Simulation summary

compound; symmetry; case; functional; remark; result
KLiCdTe2; I-4m2; -; PBEsol; -; "hole effective mass (harmonic mean over directions) 0.353 m_0; GH 8.25 GPa; Young's modulus (Voigt–Reuss–Hill average) 21.92 GPa; C11 47.98 GPa; C12 6.81 GPa"
ordered Ga0.2Sc0.2Al0.6N; P1; -; PBEsol; doubtful; electron effective mass 0.71 m_0
ordered Mg0.5Zn0.5O; Pmmn; -; PBEsol; -; formation energy from the elements -2.08 eV per atom
AgPtCuAl; Pmmm; -; AM05; -; cell volume per atom 14.1 Å³ per atom
GaAlBAs3; P3m1; under 7.5 GPa pressure; r2SCAN; -; cell volume per atom 18.4 Å³ per atom
Sn2OFBr; Cmme; -; r2SCAN; doubtful: the cell's symmetry or starting geometry may have kept it from a lower structure; calculated band gap 1.97 eV
TiSnPtS6; R3; -; PBEsol+DMFT; -; calculated band gap 0.81 eV
PbBiVO5; P-1; -1.5% [001] uniaxial strain; r2SCAN+SOC; -; calculated smallest direct gap 3.004 eV
Ag3AlGa2O6; C2/m; -1% [001] uniaxial strain; r2SCAN; -; cell volume per atom 11.6 Å³ per atom
TaTiSiC3; P3m1; -; PBEsol; -; "C33 353.5 GPa; C44 34.07 GPa; Poisson's ratio νH in the Hill approximation 0.350; polycrystalline longitudinal elastic wave velocity vl 6.564 km s⁻¹; isotropic aggregate VS 3.154 km s⁻¹; elastic-constant Debye temperature TD 457.0 K"
GeS2; Fdd2; +0.8% uniaxial strain along [010]; r2SCAN; -; lowest optical phonon frequency at Γ (imaginary shown as negative) 35.89 cm⁻¹
TaIn2; P4/mmm; -; HSE06; -; cell volume per atom 21.4 Å³ per atom